{"compound": "Zr5TaRu8Al2", "space_group": "P2/m", "method": "GGA-PBEsol", "DOS within ~0.4 eV of EF [states/eV per atom]": 0.274, "Γ-point frequency of the computational cell's topmost phonon branch [cm⁻¹]": 321.2}
{"compound": "Ba2AgCu3As4", "space_group": "P-4m2", "system": "neutral antisite As on the Cu sublattice (5-fold site), calculated in a cell of 30 atoms", "method": "SOGGA", "DOS within ~0.4 eV of EF [states/eV per atom]": 0.344}
{"compound": "Ti4NiAg", "space_group": "P4/mmm", "method": "vdW-DF-cx", "DOS within ~0.4 eV of EF [states/eV per atom]": 0.795}
{"compound": "ZrV4Mo", "space_group": "F-43m", "system": "Nb replacing vanadium, 1/16 substitution", "method": "optB86b-vdW", "DOS within ~0.4 eV of EF [states/eV per atom]": 1.252}
{"compound": "Zr2Ta2WC5", "space_group": "Cm", "method": "vdW-DF2", "DOS within ~0.4 eV of EF [states/eV per atom]": 0.306}
{"compound": "NiPtS2", "space_group": "I4122", "method": "LDA", "DOS within ~0.4 eV of EF [states/eV per atom]": 0.483}
{"compound": "NaCrF6", "space_group": "R-3", "system": "Mn replacing Cr, 1/4 substitution", "method": "MVS", "DOS within ~0.4 eV of EF [states/eV per atom]": 0.509, "spin polarization P close to the Fermi level [%]": 99.87, "net spin magnetic moment per cell [Bohr magnetons]": 5, "highest spin moment of any atom [Bohr magnetons]": 2.359}
{"compound": "Hf2Pt9Bi", "space_group": "P4/mmm", "system": "neutral antisite Pt on the Hf sublattice, calculated in a cell of 24 atoms", "method": "HSE", "DOS within ~0.4 eV of EF [states/eV per atom]": 0.405}
{"compound": "RhPt", "space_group": "P4/nmm", "system": "neutral antisite Rh on the Pt sublattice, calculated in a cell of 32 atoms", "method": "GGA-PBEsol", "DOS within ~0.4 eV of EF [states/eV per atom]": 1.490}
{"compound": "Ti3VMn4", "space_group": "P4/mmm", "system": "neutral antisite vanadium on the Ti sublattice (site 1 of 2), calculated in a cell of 32 atoms", "method": "r2SCAN+rVV10", "remark": "doubtful: the average over energy may be far from the value at the Fermi level itself, and can even change the other way", "DOS within ~0.4 eV of EF [states/eV per atom]": 0.927}
{"compound": "hafnium diantimonide", "space_group": "I4/mcm", "system": "Ti replacing Hf, 1/8 substitution", "method": "HSE", "DOS within ~0.4 eV of EF [states/eV per atom]": 0.230}
{"compound": "RbFe2Te3", "space_group": "Cmcm", "system": "neutral antisite Te on the Fe sublattice, calculated in a cell of 24 atoms", "method": "LDA", "DOS within ~0.4 eV of EF [states/eV per atom]": 0.712, "spin polarization P close to the Fermi level [%]": -8.79, "net spin magnetic moment per cell [Bohr magnetons]": 2.373, "highest spin moment of any atom [Bohr magnetons]": 2.592}